Computed values

Task: estimate the B2GP-PLYP-D3(BJ)//ωB97X-D3(BJ) result for the C<sub>2</sub>H<sub>4</sub>⁺ + Mo⁻ ion-pair channel in gas-phase electron–Mo(C<sub>2</sub>H<sub>4</sub>) collisions (remark: not checked against measurements).
Answer: minimum energy thermochemically required for the reaction at 0 K 10.59 eV